1. CsGdP4O12 (P21/c), at 600 K: r²SCAN lattice thermal conductivity 0.88 W m-1 K-1, κL (isotopically pure) 0.89 W m-1 K-1, lattice thermal conductivity including grain-boundary scattering (100 nm grains) 0.85 W m-1 K-1, lattice thermal diffusivity αL 0.35 mm²/s, constant-volume volumetric heat capacity ρc_v 2.55 MJ/(m³ K), heat-capacity-weighted mean anharmonic linewidth relative to frequency (%) 4.0
2. CoPdTeO₆ (P-31c, no. 163), for T = 300 K: r2SCAN+U lattice thermal conductivity 14 W m-1 K-1, κL (isotopically pure) 14 W m-1 K-1, lattice thermal conductivity including grain-boundary scattering (100 nm grains) 8.2 W m-1 K-1, lattice thermal diffusivity αL 5.2 mm²/s, constant-volume volumetric heat capacity ρc_v 2.71 MJ/(m³ K), heat-capacity-weighted mean anharmonic linewidth relative to frequency (%) 0.74
3. Na₄PuO₄(OH)₃·2H₂O (P-1, no. 2), Na 1s, reference: sodium, in space group 229: r²SCAN binding energy with respect to the top of the valence band 1069.83 eV, core-level shift (CLS) -1.97 eV, initial-state shift -4.64 eV, BE shift due to core-hole screening 2.67 eV
4. MgTiRh4Zn2 (P4/mmm): r²SCAN root mean square atomic displacement (Mg, ∥ c, 298 K) 0.075 angstrom, square root of the mean-square displacement (MSD) of Mg along an axis normal to c at 298 K 0.076 angstrom, root mean square atomic displacement (Ti, ∥ c, 298 K) 0.073 angstrom, square root of the mean-square displacement (MSD) of Ti along an axis normal to c at 298 K 0.072 angstrom, root mean square atomic displacement (Rh, ∥ c, 298 K) 0.067 angstrom, square root of the mean-square displacement (MSD) of Rh along an axis normal to c at 298 K 0.067 angstrom
5. Sr₂ScRuO₆ (C2/m, no. 12): r²SCAN (remark: without LO-TO splitting) highest-frequency Γ mode without LO–TO splitting 800 cm⁻¹
6. Sr₃BiP (Pnma, no. 62): r2SCAN+rVV10 one-dimensional r.m.s. amplitude of vibration of strontium atoms at 0 K 0.049 angstrom, one-dimensional r.m.s. amplitude of vibration of bismuth atoms at 0 K 0.041 angstrom, one-dimensional r.m.s. amplitude of vibration of phosphorus atoms at 0 K 0.053 angstrom
7. Bi2Se3 (P-3m1), at 300 K: r2SCAN+rVV10 Λ_median of heat-carrying phonons 46 nm, median phonon group velocity (heat-carrying modes) 1.5 km/s, median relaxation time of heat-carrying phonons 27 ps
8. theta-AlF₃, for T = 600 K: r²SCAN κL along a 3.4 W m-1 K-1, lattice thermal conductivity along the b axis 3.4 W m-1 K-1, c-axis phonon thermal conductivity kph 3.1 W m-1 K-1
9. W3MoSe2S6 (P3m1): r2SCAN+rVV10 and r2SCAN effective LO phonon energy ħω_LO 36 meV
10. BaLaCuSeS₂ (Cmcm, no. 63): r2SCAN and r2SCAN+rVV10 ε_inf 6.01, ionic permittivity 7.58, index of refraction (n) 2.45, linear birefringence 0.202, optical reflectivity at photon energies below Eg 0.177, electronic polarizability αe 23.5 Å³ per formula unit
11. PbSnTe₂ (R3m, no. 160): r2SCAN+rVV10 root mean square atomic displacement (Pb, ∥ c, 298 K) 0.140 angstrom, square root of the mean-square displacement (MSD) of Pb along an axis normal to c at 298 K 0.133 angstrom, root mean square atomic displacement (Sn, ∥ c, 298 K) 0.132 angstrom, square root of the mean-square displacement (MSD) of Sn along an axis normal to c at 298 K 0.134 angstrom, root mean square atomic displacement (Te, ∥ c, 298 K) 0.124 angstrom, square root of the mean-square displacement (MSD) of Te along an axis normal to c at 298 K 0.126 angstrom
12. CrF3 (R-3c), at 600 K: r2SCAN+U percentage ratio of third-order to harmonic forces under classical thermal sampling 24, four-phonon percentage of the total scattering rate of heat-carrying phonons 12, percentage of κ_lat carried by phonon coherences 7
13. V (Im-3m): r²SCAN temperature coefficient of resistivity at 300 K 0.37 % per K, volume resistivity at 77 K 4.1 micro-ohm cm, resistivity of a 8 nm nanowire along the most favorable of the three axes at 300 K 32 micro-ohm cm, current-weighted carrier mean free path ℓ (300 K) 1.5 nm, τ_Drude (300 K) 2.6 fs, electron thermal conductivity ke at 300 K (WF law) 26 W m-1 K-1
14. BaHfGe2O7 (C2), at 600 K: r²SCAN frequency ω at which the normalized cumulative κL of 100 nm grains reaches 50% 73 cm⁻¹, frequency ω at which the normalized cumulative κL of 100 nm grains reaches 90% 256 cm⁻¹
15. FeSb₂O₆ (P4₂/mnm, no. 136): r2SCAN+U root mean square atomic displacement (Fe, ∥ c, 298 K) 0.056 angstrom, square root of the mean-square displacement (MSD) of Fe along an axis normal to c at 298 K 0.069 angstrom, root mean square atomic displacement (Sb, ∥ c, 298 K) 0.046 angstrom, square root of the mean-square displacement (MSD) of Sb along an axis normal to c at 298 K 0.052 angstrom, root mean square atomic displacement (O, ∥ c, 298 K) 0.063 angstrom, square root of the mean-square displacement (MSD) of O along an axis normal to c at 298 K 0.078 angstrom
16. Er₂Mg₂Ru (I4/mmm, no. 139): r²SCAN EPC constant λ 0.23, Σλ_ν/λ for the three lowest phonon branches (ν = 1–3) 24 %, SC transition temperature with 4f magnetism ignored 0.00 K, anisotropic superconducting Tc neglecting 4f magnetic moments 0.00 K, renormalized Sommerfeld coefficient γ0(1 + λep) 6.7 mJ/(K² mol of formula units), density of states at the Fermi level for both spins 0.46 per eV per atom